Simulation summary

According to DFT (PBE), rock salt HfC has a volume per atom of 12.6 Å3/atom. At the DFT (PBE) level, AlMo<sub>2</sub>Nb in P4/mmm shows a theoretical E<sub>g</sub> of 0.00 eV. At the PET-OMAD-S (machine-learned potential) level, BiNaS<sub>2</sub> in R-3m shows a volume per atom of 23.5 Å3/atom. At the DFT-LDA level, Ca2Pd2Mg in Immm shows a volume per atom of 21.2 Å3/atom. According to GFN1-xTB (tight binding), AlB3N4 in P-4m2 (-0.75% biaxial strain in the (100) plane) has a theoretical E<sub>g</sub> of 2.26 eV. At the DFT (PBE) level, zircon-type YAsO<sub>4</sub> in I4<sub>1</sub>/amd shows a theoretical E<sub>g</sub> of 3.64 eV. According to DFT (PBEsol), InLiO<sub>2</sub> in I4<sub>1</sub>/amd has an E<sub>f</sub> of -1.81 eV per atom. According to DFT (PBEsol), CdK<sub>4</sub>P<sub>2</sub> in R-3m has a theoretical minimum direct band gap of 0.988 eV.